| Crystal | Symmetry | Case | Method | Result |
|---|---|---|---|---|
| V2TaNbO8 | C2/m | +3% biaxial strain in the (100) plane, other dimensions held | LDA | avg. NN distance rNN 2.001 angstrom; shortest center-to-vertex distance in the O coordination polyhedron 1.991 angstrom; longest O–neighbour distance in the first coordination sphere 2.024 angstrom |
| VNbO4 | Cmmm, #65 | +1.5% (001) biaxial strain, out-of-plane dimension fixed | GGA-PBEsol | avg. NN distance rNN 1.994 angstrom; shortest center-to-vertex distance in the V coordination polyhedron 1.976 angstrom; longest V–neighbour distance in the first coordination sphere 2.015 angstrom |
| TiIr2NiSi4 | Pm | +1.12% shear strain between [100] and [010] | GGA-PBE | avg. NN distance rNN 2.354 angstrom; shortest center-to-vertex distance in the Ir coordination polyhedron 2.320 angstrom; longest Ir–neighbour distance in the first coordination sphere 2.723 angstrom |
| antifluorite Mg2Ge | Fm-3m | on the lattice of Mg2Si | r²SCAN | avg. NN distance rNN 2.745 angstrom; average distance from the Ge site to its 8 nearest neighbors 2.745 angstrom |
| GaB2N3 | Imm2, #44 | +1.6% (001) biaxial strain, out-of-plane dimension fixed | GGA-PBEsol | avg. NN distance rNN 1.637 angstrom; shortest center-to-vertex distance in the N coordination polyhedron 1.582 angstrom; longest N–neighbour distance in the first coordination sphere 1.654 angstrom |
| PdRuOs4 | Cmme, #67 | fixed PdRuFe4 cell | GGA-PBE | avg. NN distance rNN 2.526 angstrom; average distance from the Os site to its 14 nearest neighbors 2.734 angstrom |
| BaPbRu2O6 | I-42m, #121 | fixed SrPbRu2O6 cell | GGA-PBE | avg. NN distance rNN 2.125 angstrom; average distance from the Ba site to its 8 nearest neighbors 2.741 angstrom |
| In6SSe2Te6 | - | atomically thin sheet | GGA-PBE | avg. NN distance rNN 2.830 angstrom; z_max − z_min of the atomic positions 6.969 angstrom; unit-cell edge length a 7.165 angstrom; average distance from the In site to its 6 nearest neighbors 2.964 angstrom |
| titanium ditelluride | - | atomically thin sheet | LDA | avg. NN distance rNN 2.718 angstrom; z_max − z_min of the atomic positions 3.481 angstrom; unit-cell edge length a 3.617 angstrom; average distance from the Te site to its 3 nearest neighbors 2.718 angstrom |
| WReSSe3 | - | sheet, +1.5% biaxial strain in its plane | GGA-PBEsol | avg. NN distance rNN 2.443 angstrom; z_max − z_min of the atomic positions 3.392 angstrom; shortest center-to-vertex distance in the Re coordination polyhedron 2.358 angstrom; longest Re–neighbour distance in the first coordination sphere 2.531 angstrom |
| 2H-WSSe | P63mc | +4.5% shear strain between [1-100] and [11-20] | PBE+D3(BJ) | avg. NN distance rNN 2.436 angstrom; shortest center-to-vertex distance in the S coordination polyhedron 2.396 angstrom; longest S–neighbour distance in the first coordination sphere 2.428 angstrom |
| hexagonal zinc telluride | P6_3mc, #186 | +1% (0001) biaxial strain, out-of-plane dimension fixed | GGA-PBE | avg. NN distance rNN 2.693 angstrom; shortest center-to-vertex distance in the Te coordination polyhedron 2.693 angstrom; longest Te–neighbour distance in the first coordination sphere 2.695 angstrom |